First-principles data

We ran harmonic transition-state theory on optB88-vdW//rev-vdW-DF2 on the reaction Ru(C6H6)(chd)* → Ru(cyclo[CH2CHCHCHCHCH])(C6H6)* + H* on Ru/Si-terminated CsCl-type RuSi(110) (chd: 1,3-cyclohexadiene) (remark: the same calculation in rev-vdW-DF2 missed its lab check on barriers) and found that its log10 k$_{fwd}$ (s⁻¹) at 200 °C is 7.5, its log10 k$_{fwd}$ (s⁻¹) at 300 °C is 8.4, its log10 k$_{fwd}$ (s⁻¹) at 400 °C is 9.1, its 300 °C reverse rate constant per site at unit coverages, log10(k/s⁻¹) is 4.9 and its log10 of the reaction probability per gas-surface collision at 300 °C is -1.5. We ran transition-state theory on ωB97M-V//r²SCAN+rVV10 on the reaction O-[C3H9Si]* + Hf(NEtMe)4 → O-Hf(NEtMe)3* + [C3H9Si]NEtMe (Hf(NEtMe)4 = tetrakis(ethylmethylamido)hafnium) at a full inhibitor layer of (dimethylamino)trimethylsilane (bound by SiMe3(NMe2) + H* → SiC3H9* + C2H7N; 2.5 per nm²), less one molecule per cell, on a-HfO$_2$ (6.7 OH/nm²) (1.19 nm² cell, gas at 10 Pa) (remark: not checked against measurements; crowded by its periodic images; one patch of a glass that a learned potential made; other bonds change too; with estimated vibrations) and found that its log10 of the surface reaction rate constant relative to the adsorbed state, k in s⁻¹, T = 250 °C is -4.5. When Pca2₁ ZrO$_2$ with 3.12% Mg on cation sites, compensated by vacancies on 1.56% of O sites ((001) film at 0% biaxial strain, one quasi-random Zr31MgO63 cell, lowest unconstrained path found for polarization reversal in 32 formula units) is calculated with r²SCAN+rVV10, the V$_{TS}$ per cation is 33.89 Å3 and the calculated energy gap (at the transition state) is 4.24 eV. When a rhenium substitutional on silicon in β-Si$_3$N$_4$ (charge -1) is calculated with r²SCAN, the net Bader charge of one silicon atom located 3.2 Å from the centre of the defect is 3.09 e, the average net Bader charge of 3 nitrogen atoms at a distance of 3.3 Å from the defect centre is -2.32 e and the net Bader charge of one silicon atom located 3.4 Å from the centre of the defect is 3.07 e.